Calculated properties

Crystal & Case & Theory & Remark & Dissolution energy of rutile TiO₂ with displaced host cations forming monoclinic HfO₂ [eV per Ti] \\
\hline
freestanding Hf₀.₅Zr₀.₅O₂ membrane with (111) faces and 6 cation layers, derived from the polar oIII polymorph (Pca2_1) & polar axis c, Hf and Zr in alternate planes, with 1 × (OH⁻ added on the positive face and H⁺ added on the negative face), doped with 1 Ti for Hf per 45 Å² cell, dopants in the middle layers & r2SCAN+rVV10 & not checked against measurements & 0.393 \\